Simulation summary

Compound, Space group, Case, Method, Remark, B 1s XPS chemical shift relative to the defect-free host [eV]
h-BN, "P63/mmc, no. 194", "boron on the nitrogen site adjacent to nitrogen on the boron site, at the measured lattice, charge 0, atom: B with 2 N at 1.34 to 1.44 Å and 1 B at 1.67 Å, 1.1 Å from the defect", PBEsol ΔSCF on r2SCAN geometries, "such values missed their lab check, which had only other elements", -1.59